Compound, Case, Method, Remark, Activation energy from the adsorbed state [eV], ΔETS with reactants at infinite separation as reference [eV], Activation energy of the reverse reaction starting from the adsorbed products [eV]
α-cristobalite SiO2(101) surface with a single-silanol density of 4.9 nm⁻², "reaction O-Hf(C5H5)2Me* + H2O → O-Hf(C5H5)2(OH)* + CH4 (co-reactant's ligand exchange; following O-H* + HfCp2Me2 → O-Hf(C5H5)2Me* + CH4; the grafted Hf is bonded to one O of the surface), A = 1.63 nm² per surface cell", ωB97M-V//r2SCAN+rVV10, r2SCAN+rVV10 missed its lab check on barriers; the saddle may be that of another motion, 1.12, 0.52, 2.43